First-principles data

Formula	Space group	Case	Method	Remark	Result	observed
ZrHfN2	P-6m2	-	TPSS	-	volume 11.9 Å³ per atom	-
B1 rubidium chloride	-	P = 4.5 GPa	r²SCAN	-	lattice constant a 6.243 Å; density 3.301 g/cm³; mean distance to the nearest neighbour 3.121 Å; shortest distance from Cl to its first shell of neighbours 3.121 Å; longest distance from Cl to its first shell of neighbours 3.121 Å; change in volume -15.79 %	RbCl (cubic, Fm-3m) at ambient pressure: density = 2.76 g/cm³ (298 K); RbCl (rock salt, Fm-3m) at ambient pressure: a = 6.548 Å (293 K)
Li4RhH4	I4/m, No. 87	-	rSCAN	-	density of states within about 0.2 eV of the Fermi level 0.126 states/eV per atom	-
Co2NiAl6	P-3m1	-	PBE	-	volume 15.2 Å³ per atom	-
Hf4BNS2	P-3m1, No. 164	-	PBEsol	-	density 11.41 g/cm³; mean distance to the nearest neighbour 2.370 Å; lattice constant a 3.374 Å; lattice constant c 11.85 Å	-
Li2NbBiO6	R-3	-1% biaxial strain in the (11-20) plane	PET-MAD-S 1.6 (machine-learned potential)	without LO-TO splitting	highest zone-center phonon 801 cm⁻¹	-
GeCo	Pm-3m, No. 221	AFM stacking of FM (111) layers	PBEsol	-	magnetic moment 0.00 μB per atom	-
WMoS2Se2	P3m1, No. 156	[11-20], [0001] shear strain component = +3.6%	GFN1-xTB (tight binding)	-	energy relative to the unstrained cell 0.637 meV/atom; shear stress 0.278 GPa	-
TaNbO5	C2/m, No. 12	P = 6 GPa	WC	-	calculated smallest direct gap 1.944 eV	-
TaMoCo6	P-6m2, No. 187	P = 2.5 GPa	PBEsol	-	volume 11.2 Å³ per atom	-
MgZn2O3	R3, No. 146	-	PBEsol	-	lattice constant a 5.633 Å; lattice constant c 15.53 Å; density 4.740 g/cm³; mean distance to the nearest neighbour 1.971 Å; shortest distance from Mg to its first shell of neighbours 1.964 Å; longest distance from Mg to its first shell of neighbours 1.984 Å	-
lead(II) oxide (PbO)	-	atomically thin sheet, cell parameters taken from SnO	r²SCAN	-	lowest optical phonon at the zone centre (negative if imaginary) 64.65 cm⁻¹	-